Calculated properties

We ran optB88-vdW on neutral H at an interstitial site in PdCuTe₄ (#10) (24-atom supercell) and found that its N(E) within ~0.4 eV of E_F is 0.513 states/eV per atom.
We ran DFT-LDA on La₆In₂Sb (#189) and found that its calculated energy gap is 0.00 eV.
We ran DFT-LDA on TiPt₂Zn₂ (001) (#12) (4.4 Å thick film) and found that its N(E) within ~0.2 eV of E_F is 0.663 states/eV per atom.
We ran r²SCAN+D3(BJ) on ZrMo₂ReS₈ (#25) and found that its a-axis lattice constant is 3.277 angstrom, its unit-cell parameter b is 12.01 angstrom and its c-axis lattice parameter is 5.672 angstrom.
When N substituting for O (site 2 of 2) in LaSi2TaO8 (I-4) (1 in 32) is calculated with Hartree-Fock, the total spin moment per cell is 1 μ_B and the maximum local spin moment is 0.703 μ_B.
When the (100) surface of SrMgAg (P4/nmm) (11.3 Å film) is calculated with r²SCAN, the mean nearest-neighbour distance is 3.005 angstrom, the z_max − z_min of the slab's atomic positions is 9.157 angstrom and the minimum nearest-neighbour distance is 2.797 angstrom.
We ran MACE-MPA-0 (machine-learned potential) on a neutral vacancy on the Ti sublattice in TiAl₇ (#225) (supercell size: 32 atoms, chemical potential limit: Ti-rich) and found that its formation energy is 2.33 eV.
When Al₅P₄Sb (#44) is calculated with GGA-PBEsol, the formation energy per atom is -0.45 eV atom⁻¹.
We ran r²SCAN on Al2V2O7 (C2/c) and found that its formation energy per atom is -2.86 eV atom⁻¹.
When D022 vanadium trialuminide is calculated with r²SCAN, the a-axis lattice constant is 3.744 angstrom and the c-axis lattice parameter is 8.241 angstrom. Experimentally, it has a = 3.78, c = 8.33 Å (D0_22).
When Ge6Si5C3 (Cm) is calculated with DFT-LDA, the N(E) within ~0.4 eV of E_F is 0.079 states/eV per atom.
When a neutral Li interstitial in Li₂MnTeO₆ (#5) (30-atom supercell) is calculated with r²SCAN+rVV10, the total spin moment per cell is 8 μ_B and the maximum local spin moment is 2.457 μ_B.